DFT results

Within r2SCAN with a full core hole, an O atom (neighbours Ga at 1.88 Å (which has 4 O), In at 2.05 Å (5 O), In at 2.36 Å (7 O), In at 2.44 Å (6 O); 2.31 Å from the defect) at an O vacancy (charge +2; the missing O was bonded to 3 In and 1 Ga; nearest metals In at 2.4 Å, In at 2.4 Å, In at 2.5 Å, Ga at 2.6 Å and Ga at 2.6 Å) in amorphous 2:3:1 indium-gallium-zinc oxide (1 eV broadening applied, energy calibrant: measured ZnO peak) (remark: not checked against measurements; a learned potential made the glass; includes a lasting rearrangement of the glass) is found to have a peak cross-section of the O K-edge absorption (1st of 4 peaks) of 1.20 Mb, a peak cross-section of the O K-edge absorption (2nd of 4 peaks) of 0.88 Mb, a peak cross-section of the O K-edge absorption (3rd of 4 peaks) of 0.70 Mb and a peak cross-section of the O K-edge absorption (4th of 4 peaks) of 0.40 Mb.